{"compound": "dissociation of Mo(acac)3* into Mo(acac)2* and acac* on Mo(110) with 9.1 preadsorbed O atoms per nm²", "system": "1.75 nm² cell, acac: acetylacetonate", "method": "r²SCAN+rVV10//rev-vdW-DF2", "remark": "the same calculation in rev-vdW-DF2 missed its lab check on clean surfaces' barriers; a lower path may have been missed", "activation barrier relative to the adsorbed reactant [eV]": 0.22, "apparent activation barrier, referenced to the gas-phase reactant [eV]": -4.51}
{"compound": "reaction Ir(Cp)* → Ir* + (Cp)* on Ir(111) precovered with 3.9 N per nm²", "system": "1.03 nm² cell", "method": "rev-vdW-DF2", "remark": "this method missed its lab check on clean surfaces' barriers; DFT didn't follow the whole path", "activation barrier relative to the adsorbed reactant [eV]": 1.66, "reverse activation barrier from the separately adsorbed products [eV]": 0.42, "ΔΔE_TS (covered − clean, each vs. gas phase) [eV]": 0.62}
{"compound": "reaction Ru(cymene)(chd)* → Ru(cyclo[CH2CHCHCHCHCH])(cymene)* + H* on Ru(10-15) precovered with 5.9 NH per nm²", "system": "1.69 nm² cell, chd: 1,3-cyclohexadiene, cymene: p-cymene", "method": "optB88-vdW//rev-vdW-DF2", "remark": "the same calculation in rev-vdW-DF2 missed its lab check on clean surfaces' barriers; the layer rearranges into a higher form than its reference, and a lower one may exist; an adsorbate's ring lies on the surface, and has nearly left its metal; an adsorbed state may be short-lived; the search may have missed a lower arrangement of the layer", "activation barrier relative to the adsorbed reactant [eV]": 0.27}
{"compound": "dissociation of adsorbed CF4 into adsorbed CF3 and F on Rh(100)", "method": "optB88-vdW//rev-vdW-DF2", "remark": "the same calculation in rev-vdW-DF2 missed its lab check; the program warned about an electronic state", "activation barrier relative to the adsorbed reactant [eV]": 1.70, "apparent activation barrier, referenced to the gas-phase reactant [eV]": 1.47}
{"compound": "dissociation of adsorbed CH3CC into adsorbed CH2CC and H on the Al/Ru-terminated RuAl(110) surface", "method": "rev-vdW-DF2", "remark": "this method missed its lab check", "activation barrier relative to the adsorbed reactant [eV]": 0.76}
{"compound": "decomposition of adsorbed Al(CH3)2Cl to adsorbed Al(CH3)Cl and CH3 over Al/Ni-terminated NiAl(110) with 22.4 preadsorbed nickel atoms per square nanometer", "system": "0.94 nm² cell", "method": "rev-vdW-DF2", "remark": "this method missed its lab check on clean surfaces' barriers; the surface itself rearranges; the program warned about an electronic state; the layer rearranges into a higher form than its reference, and a lower one may exist", "activation barrier relative to the adsorbed reactant [eV]": 0.11}
{"compound": "reaction CoCp(CO)2* → Co(cyclo[CCHCHCHCH])(CO)2* + H* on Si-terminated CoSi2(111) precovered with 2.7 N(CH3)2 per nm²", "system": "1.49 nm² cell", "method": "optB88-vdW//rev-vdW-DF2", "remark": "the same calculation in rev-vdW-DF2 missed its lab check on clean surfaces' barriers", "activation barrier relative to the adsorbed reactant [eV]": 1.32, "apparent activation barrier, referenced to the gas-phase reactant [eV]": 0.00, "ΔΔE_TS (covered − clean, each vs. gas phase) [eV]": 0.36}
{"compound": "reaction Al(EtCp)Cl2* → AlCl2* + (EtCp)* on Al-terminated Ni2Al3(10-11)", "method": "RPBE//rev-vdW-DF2", "activation barrier relative to the adsorbed reactant [eV]": 0.71, "apparent activation barrier, referenced to the gas-phase reactant [eV]": -0.55}
{"compound": "surface step SiI3N(C(CH3)(NCH3))(CH3)* → Me-amd* + SiI3* on the Ni/Si-terminated NiSi(010) surface (axes b < a < c)", "system": "Me-amd: N,N'-dimethylacetamidinate", "method": "RPBE//rev-vdW-DF2", "remark": "a lower, chelated state may have been missed; the path may rise further; may include a sideways shift of the top layer, which this method favours; only an estimate, as no saddle converged; further bonds break past the saddle", "activation barrier relative to the adsorbed reactant [eV]": 1.03}